First-principles data

According to GGA-PBEsol, tetragonal VPt₇ (I4/mmm) has a magnetic moment of 0.07 μB/atom.
According to GGA-PBEsol, tetragonal Fe₃Pd₅ (P4/mmm) has a magnetic moment of 1.33 μB/atom.
At the GGA-PBEsol level, tetragonal Ta₃Mo₂Fe (P4/mmm) shows a magnetic moment of 0.11 μB/atom.
At the GGA-PBEsol level, a (100)-oriented film of Fe₄Pt₂Pd₂Ni (approximately 11 Å thick, indexed in the ordered unit cell, with Co on the outermost Pd sites) shows a magnetic moment of 1.65 μB/atom.